{"compound": "ZrY₂N₃", "space_group": "P-3m1", "method": "mBEEF", "density of states within about 0.2 eV of the Fermi energy [states/eV per atom]": 0.182}
{"compound": "Ti2SbP", "space_group": "P63/mmc", "method": "PBEsol", "density of states within about 0.2 eV of the Fermi energy [states/eV per atom]": 0.345}